Computed values

CsScS2 [P63/mmc] was studied in DFT-r2SCAN, where its conduction-band effective mass equals 0.58 mₑ.
xenotime ErPO4 was studied in DFT-HSE06, where its magnetic moment equals 0.5 μ_B/atom.